According to MACE-MPA-0 (machine-learned potential), trigonal Ta$_{2}$HfSiC$_{4}$ (space group P3m1) has a C44 of 25.88 GPa, a Poisson's ratio from the Hill-averaged bulk and shear moduli of 0.388, an aggregate compressional wave velocity V$_{P}$ of 4.828 km s⁻¹, a polycrystalline shear wave velocity of 2.068 km s⁻¹ and an elastic Debye temperature θ$_{D}$ of 290.9 K.
According to MACE-MPA-0 (machine-learned potential), tetragonal Hg$_{2}$GeSiSb$_{4}$ (space group I-4) has a C44 of 15.67 GPa, a Poisson's ratio from the Hill-averaged bulk and shear moduli of 0.359, an aggregate compressional wave velocity V$_{P}$ of 2.924 km s⁻¹, a polycrystalline shear wave velocity of 1.371 km s⁻¹ and an elastic Debye temperature θ$_{D}$ of 144.3 K.
According to PET-OMat-S (machine-learned potential), rhombohedral Au$_{2}$InSnSb$_{2}$ (space group R3m) has a C44 of 7.02 GPa, a Poisson's ratio from the Hill-averaged bulk and shear moduli of 0.471, an aggregate compressional wave velocity V$_{P}$ of 2.744 km s⁻¹, a polycrystalline shear wave velocity of 0.642 km s⁻¹ and an elastic Debye temperature θ$_{D}$ of 73.50 K.
At the PET-OMat-S (machine-learned potential) level, tetragonal Al$_{5}$P$_{4}$Sb (space group I-4) shows a C44 of 54.61 GPa, a Poisson's ratio from the Hill-averaged bulk and shear moduli of 0.259, a theoretical Vickers hardness (H$_{v}$, empirical model) of 6.389 GPa, an aggregate compressional wave velocity V$_{P}$ of 6.795 km s⁻¹, a polycrystalline shear wave velocity of 3.874 km s⁻¹ and an elastic Debye temperature θ$_{D}$ of 454.6 K.